Computed values

ordered PdGe0.5Si0.5 in #31, (100) facet, film 6.9 angstroms in thickness
functional: r2SCAN meta-GGA
calculated band-gap energy: 0.00 eV